N4NbTi3 [No. 221], Fe-for-Ti substitution (FeTi), 1 in 12 / hybrid DFT (HSE06) / maximum local spin moment: 3.572 μ_B